First-principles data

ZrNbC2 (P4/mmm), 1 + 1 superlattice by r2SCAN → out-of-plane (c-axis) ρλ product 9.298 10⁻¹⁶ Ω m²